Hf2Cr2C3 (#12) by PET-OMat-S (machine-learned potential) => Hill shear modulus 135.8 GPa, modulus of elasticity (Hill average) 339.7 GPa, ν_VRH 0.251, longitudinal sound velocity vl (polycrystalline) 6.349 km/s, polycrystalline transverse sound velocity 3.661 km/s, Debye temperature derived from elastic moduli 534.0 K